DFT results

gaseous [In(NH2)]2; PBE0-D3(BJ); molecular dipole 1.37 D; energy of the highest-lying occupied molecular orbital -5.11 eV; calculated HOMO–LUMO gap 3.62 eV; zero point energy 131.4 kJ mol⁻¹; absolute entropy at 298 K (standard state) 358 J/(mol K); harmonic IR peak position of the most intense band 322 1/cm
gaseous NiFCl, name: chlorofluoronickel; ωB97M-V without VV10//ωB97X-D3(BJ); μ_tot 0.60 D
gaseous InC9H23N2O, the monomer of In2(C7H17N2O)2(Me)4 (C7H17N2O has SMILES CN(C)CC([O-])CN(C)C), from the crystal with space group P-1, 1 formula unit per primitive cell, an ordered model of a disordered crystal; rev-vdW-DF2; total dipole moment μ_tot 4.40 D; lowest ω_harm 18 1/cm
gaseous Ir(CH2CHCHCH2)Cp; PBE0-D3(BJ); magnitude of the electric dipole moment, μ 1.32 D; highest occupied molecular orbital (HOMO) level -5.71 eV; calculated HOMO-LUMO gap 5.54 eV; zero-point vibration energy 455.9 kJ mol⁻¹; standard molar entropy S°_m(298 K) 388 J/(mol K)
gaseous SiH2BrSiBr3; ωB97X-D3(BJ); μ_tot 1.17 D
gaseous C2F5CN, name: pentafluoropropionitrile; ωB97M-V without VV10//ωB97X-D3(BJ); μ_tot 1.42 D; orientationally averaged static electronic polarizability 6.74 Å^3
neutral He atom interacting with a neutral Cr atom in vacuum, lowest electronic state found, positive when Cr carries the partial positive charge; scalar-relativistic r2SCAN; net electric dipole at a pair distance of 0.6 Å 2.02 D; net electric dipole at a pair distance of 0.7 Å 2.49 D; net electric dipole at a pair distance of 0.8 Å 2.12 D; net electric dipole at a pair distance of 0.9 Å 1.52 D; net electric dipole at a pair distance of 1 Å 0.77 D; net electric dipole at a pair distance of 1.1 Å -0.04 D
gaseous GeMe3(iPr); PBE0-D3(BJ); molecular dipole 0.13 D; energy of the highest-lying occupied molecular orbital -7.28 eV; calculated HOMO–LUMO gap 7.02 eV; zero point energy 533.5 kJ mol⁻¹; absolute entropy at 298 K (standard state) 449 J/(mol K); harmonic IR peak position of the most intense band 835 1/cm